DFT results

| formula | symmetry | method | volume per atom [Å³ per atom] |
|---|---|---|---|
| AuSnAs | C2 | DFT-PBEsol | 24 |